DFT results

Ba₂Y₂TeSe₃H₂ (Fmmm)
functional: PBEsol
m_e*: 0.37 m_0

ZrCl₂I₂ (C2/c)
functional: rev-vdW-DF2
mean atomic volume: 34.3 A^3/atom

Y3Pt2Ni, (110) film, about 12 Å thick ({110} on the underlying cubic axes), with Au for the outermost Pt
functional: HSE06
calculated energy gap: 0.00 eV

LiFeCl₄ (I4̄)
functional: HSE03
total magnetic moment per atom: 0.83 μB/atom

Ti4MoC4N (R-3m), Bi substituting for Mo, 1 in 4
functional: SG4
remark: doubtful: it includes the strain energy of another functional's geometry
substitutional energy: 7.71 eV

Y3Se2 (P-3m1), S substituting for Se, 1 in 14
functional: PBEsol
density of electronic states g(E) within roughly 0.4 eV on either side of the Fermi level: 0.721 states/eV per atom

Ba₄Sr₄Ca₅ (I4/m)
functional: HSE06
calculated energy gap: 0.00 eV

InAl7As7Sb (Cm), neutral Al-on-As antisite (site 1 of 7), 48-atom cell
functional: HSE06
remark: doubtful: the moment doesn't fit the electron count, so bands are partly filled on this k-mesh
calculated maximum bandgap in the neighbourhood of the Fermi energy: 0.653 eV
calculated energy of the lowest unoccupied state relative to the highest occupied state: 0.000 eV
total spin magnetic moment of the cell: 1 Bohr magnetons
largest local magnetic moment (spin contribution): 0.155 Bohr magnetons

YMoN₃ (P2₁/m)
functional: PBEsol
remark: without LO-TO splitting
maximum zone-center phonon frequency (no LO-TO splitting): 939 cm⁻¹

L10 PtMn, tantalum-on-manganese substitution (TaMn), 1 out of 16
functional: AM05
remark: doubtful: it includes the strain energy of another functional's geometry
substitutional energy: -0.67 eV

Al₄P₂AsSb (P3m1), (112̄0) surface, 8.0-Å-thick slab
functional: BEEF-vdW
remark: doubtful: it includes the strain energy of another functional's geometry
surface energy per unit area: 0.62 J m-2

Ba₂SrMg (P4/mmm), calcium-on-magnesium substitution (CaMg), 1 out of 8
functional: r²SCAN
lattice constant a: 4.427 angstrom
cell parameter along the c axis: 10.74 angstrom
mean dopant–neighbour distance over the 8 closest atoms: 3.936 angstrom
atomic volume change ΔΩ/Ω_0: 0.931 %

W₉NiSi₆ (C2), neutral antisite silicon on the tungsten sublattice (SiW) (15-fold site), 32 atoms/cell
functional: optPBE-vdW
density of electronic states g(E) within roughly 0.4 eV on either side of the Fermi level: 0.503 states/eV per atom

Co2TlSe2 (I4/mmm), (101) surface, 3.6 Å film
functional: r²SCAN
calculated energy gap: 0.00 eV

ZnS (Cm), silicon-on-sulfur substitution (SiS) (site 4 of 5), 1 out of 20
functional: r²SCAN+D3(BJ)-ATM
remark: doubtful
total spin magnetic moment of the cell: 0.222 Bohr magnetons
largest local magnetic moment (spin contribution): 0.054 Bohr magnetons

Ti2NbTe6 (C2/m)
functional: rVV10
density of electronic states g(E) within roughly 0.4 eV on either side of the Fermi level: 0.634 states/eV per atom
modulus of rigidity (Hill average): 14.33 GPa
Young's modulus E in the Hill approximation: 37.34 GPa
max. Γ phonon freq. (computed cell): 247.7 cm⁻¹
Poisson's ratio ν_H in the Hill approximation: 0.303

Li5PS (P4/mmm), neutral P vacancy, 56-atom cell, from the pure elements
functional: vdW-DF3-opt1
remark: doubtful: it includes the strain energy of another functional's geometry
defect formation energy: 4.44 eV

GeSiCSn (Pm)
functional: r²SCAN+SOC
density of electronic states g(E) within roughly 0.4 eV on either side of the Fermi level: 0.137 states/eV per atom

L12 TbTl₃, (1 1 1) surface, 5.4-Å-thick slab
functional: LDA+U
remark: not the ground state; doubtful: the cells may be in different spin or electronic states, so their differences needn't come from the stated change
total magnetic moment per atom: 1.62 μB/atom

TaNi9Si2 (P4/mmm), neutral Ni vacancy (site 2 of 4), 48-atom cell
functional: r²SCAN
density of electronic states g(E) within roughly 0.4 eV on either side of the Fermi level: 0.442 states/eV per atom

Ra₂MgSb₂ (Ibam), neutral missing magnesium atom (VMg), 30-atom host supercell, chemical potentials taken from the elemental phases
functional: TPSS
remark: doubtful: it includes the strain energy of another functional's geometry
defect formation energy: 2.01 eV

Ba₄SeTe₃ (Pmmm), antimony-on-tellurium substitution (SbTe) (site 2 of 2), 1 out of 12
functional: r²SCAN
total spin magnetic moment of the cell: 1 Bohr magnetons
largest local magnetic moment (spin contribution): 0.590 Bohr magnetons

layered perovskite K₂SrTa₂O₇, neutral missing oxygen atom (VO) (site 1 of 3), 24 atoms/cell
functional: r²SCAN
mean outward displacement of first-shell atoms from the defect site: 0.086 angstrom
largest displacement magnitude among host-lattice atoms: 0.086 angstrom

PtZn3 (Pmmn), (100) surface, 8.7 Å film
functional: PBEsol
density of electronic states g(E) within roughly 0.2 eV on either side of the Fermi level: 0.331 states/eV per atom

antiperovskite Sr3SnO (Pm-3m)
functional: r²SCAN
bulk elastic modulus: 49 GPa

Ta₃Ti₂V₂C₇ (R3̄m)
functional: PBEsol
bulk elastic modulus: 311 GPa

hexagonal YGaO₃ (P6₃cm), sulfur-on-oxygen substitution (SO) (site 3 of 4), 1 out of 18
functional: HSE06
lattice constant a: 6.189 angstrom
cell parameter along the c axis: 11.61 angstrom
average distance from the dopant site to its nearest neighbor: 2.197 angstrom
atomic volume change ΔΩ/Ω_0: 4.556 %

CmSe2 (P4/nmm), Te substituting for Se (8-fold site), 1 in 16
functional: PBEsol
substitutional energy: 0.57 eV

Li₂BaAs₂ (I4/mmm), neutral antisite lithium on the arsenic sublattice (LiAs), 45-atom host supercell, chemical potentials taken from the elemental phases
functional: LDA
remark: doubtful: it includes the strain energy of another functional's geometry
defect formation energy: 1.56 eV

Y₂RuFeSi₂ (P4̄m2), germanium-on-silicon substitution (GeSi), 1 out of 8
functional: TM
density of electronic states g(E) within roughly 0.4 eV on either side of the Fermi level: 0.763 states/eV per atom

ZrSnS₄ (P1), gallium-on-tin substitution (GaSn) (site 1 of 2), 1 out of 4
functional: HSE06+D3(BJ)
calculated maximum bandgap in the neighbourhood of the Fermi energy: 0.363 eV
calculated energy of the lowest unoccupied state relative to the highest occupied state: 0.000 eV

TiMoCu (P4/nmm), neutral antisite copper on the titanium sublattice (CuTi), 24 atoms/cell
functional: HISS
density of electronic states g(E) within roughly 0.4 eV on either side of the Fermi level: 0.442 states/eV per atom